DFT results

Compound; System; Method; Remark; XPS chemical shift ΔE_b of the O 1s level relative to its mean in the defect-free film [eV]
amorphous InGaZnO4; "O atom (neighbours Ga at 1.91 Å (which has 4 O), In at 2.08 Å (5 O), Zn at 2.19 Å (4 O), In at 2.38 Å (3 O); 2.98 Å from the defect) at an O vacancy holding one H (charge -1; as H on metal; the missing O was bonded to 3 In and 1 Zn; nearest metals In at 2.1 Å, Zn at 2.3 Å, In at 2.5 Å, In at 2.8 Å and Ga at 3.0 Å)"; HSE06 ΔSCF on r2SCAN geometries; "not checked against measurements; a learned potential made the glass; it may ionize in a larger cell; metals trap two of the electrons, and in HSE06 such forms are almost never as stable as charge +1; includes a lasting rearrangement of the glass; without the cell's charged background, about 0.2 eV higher per unit of positive charge"; 0.59